{"compound": "HgSn2Ge12As2", "space_group": "P-3m1", "method": "r2SCAN+rVV10", "formation energy [eV per atom]": 0.0}
{"compound": "monoclinic ordered Zr1.5Ti0.5In2Si3Te", "space_group": "#11", "method": "r2SCAN+rVV10", "formation energy [eV per atom]": -0.6}
{"compound": "trigonal Nb2BSe2", "space_group": "#164", "method": "a learned potential, on a structure that the potential relaxed and DFT didn't", "volume by a learned potential, on a structure that it relaxed and DFT didn't [Å³ per atom]": 17.53, "formation energy by a learned potential, on a structure that it relaxed and DFT didn't [eV per atom]": -0.890, "energy above rivals by a learned potential, on a structure that it relaxed and DFT didn't [meV per atom]": 74}
{"compound": "tetragonal YbIr2Ge2(001) surface", "space_group": "#129", "method": "r2SCAN", "surface energy [J/m²]": 1.4}
{"compound": "Sr2YS3", "space_group": "C2/m", "method": "r2SCAN+rVV10", "bulk modulus [GPa]": 69}
{"compound": "half-Heusler MgCuSb(100) surface", "method": "r2SCAN", "work function [eV]": 4.0}
{"compound": "monoclinic Mn2ZrTe4", "space_group": "#11", "method": "r2SCAN+rVV10", "volume [Å³ per atom]": 26}
{"compound": "CaNi2Ga2", "space_group": "I4/mmm", "system": "(105) surface", "method": "r2SCAN", "surface energy [J/m²]": 1.2}
{"compound": "rhombohedral LuScSb2", "space_group": "#166", "method": "r2SCAN+rVV10", "density [g/cm³]": 7.26, "energy above competing phases [meV/atom]": 4, "cohesive energy [eV/atom]": 4.75, "states at Fermi level [per eV per atom]": 0.13}
{"compound": "La2BC", "space_group": "C2/m", "system": "(100) surface", "method": "PBEsol", "surface energy [J/m²]": 0.5}
{"compound": "tetragonal Hf3Au4Sn4", "space_group": "#121", "method": "r2SCAN", "volume [Å³ per atom]": 24}
{"compound": "orthorhombic TlAsO4(112) surface", "space_group": "#63", "method": "r2SCAN+rVV10", "ionization potential [eV]": 7.8}
{"compound": "LaNiSn", "space_group": "Pnma", "method": "r2SCAN", "volume [Å³ per atom]": 22}
{"compound": "tetragonal RbBa2O(PO4)", "space_group": "#140", "method": "HSE06", "computed least direct gap [eV]": 4.45, "computed band gap with spin-orbit coupling [eV]": 4.38}
{"compound": "triclinic La4Ac2CuW2O13Cl5", "space_group": "#2", "method": "r2SCAN+rVV10", "bulk modulus [GPa]": 104}
{"compound": "tetragonal Mg3In2SnTe8", "space_group": "#81", "method": "r2SCAN+rVV10", "computed least direct gap [eV]": 0.77}
{"compound": "V2W3O14", "space_group": "Cm", "method": "r2SCAN+D4", "net magnetic moment [μB per atom]": 0.0}
{"compound": "cubic NaCu3Re4O12", "space_group": "#204", "method": "r2SCAN", "remark": "the magnetic order is undecided", "net magnetic moment [μB per atom]": 0.1}
{"compound": "monoclinic Li2Mg(CO3)2·2H2O(100) surface", "space_group": "#14", "method": "HSE06, as a correction to r2SCAN+rVV10", "ionisation energy by HSE06 [eV]": 6.94, "electron affinity by HSE06 [eV]": 0.11}
{"compound": "Sn6Sb4OTe", "space_group": "Cm", "method": "r2SCAN", "net magnetic moment [μB per atom]": 0.0}
{"compound": "monoclinic Ti11IrO24", "space_group": "#5", "method": "r2SCAN+U", "formation energy [eV per atom]": -3.1}
{"compound": "NaPaPd6", "space_group": "P4/mmm", "system": "(100) surface", "method": "r2SCAN", "surface energy [J/m²]": 1.2}
{"compound": "hexagonal Sc2WRe3(10-10) surface", "space_group": "#194", "method": "r2SCAN", "work function [eV]": 3.7}
{"compound": "triclinic Na2Si4O9", "space_group": "#2", "method": "r2SCAN+rVV10", "remark": "with most of the surface rearranged", "elongation of the equilibrium shape": 1.26, "flatness of the equilibrium shape": 2.27, "share of the equilibrium shape on its main form of face [%]": 35, "mean surface energy of the equilibrium shape [J/m²]": 0.72, "formation energy of a 5 nm particle [eV per atom]": -2.742}
{"compound": "orthorhombic Mo2P(210) surface", "space_group": "#62", "method": "RPBE", "adsorption energy of N by RPBE [eV]": -1.61}
{"compound": "Hf3TiO8", "space_group": "P-1", "system": "interstitial Cu", "method": "r2SCAN, against HSE06's band edges", "defect's donor level, below the conduction-band bottom [eV]": 0.67, "defect's deepest level, from the nearer band edge [eV]": 2.24}
{"compound": "orthorhombic TaMoS4", "space_group": "#51", "method": "r2SCAN", "net magnetic moment [μB per atom]": 0.0}
{"compound": "tetragonal RbMgSb", "space_group": "#129", "method": "r2SCAN", "formation energy [eV per atom]": -0.7}
{"compound": "hexagonal Sc3Al", "space_group": "#194", "method": "PBEsol", "volume [Å³ per atom]": 21}
{"compound": "rhombohedral PdAg", "space_group": "#166", "method": "r2SCAN", "volume [Å³ per atom]": 16}
{"compound": "triclinic ordered Mg0.5Zn1.5GaSbN4", "space_group": "#1", "method": "r2SCAN+rVV10", "net magnetic moment [μB per atom]": 0.0}
{"compound": "trigonal Cu3Mg8SbO12", "space_group": "#162", "method": "HSEsol", "formation energy [eV per atom]": -2.2}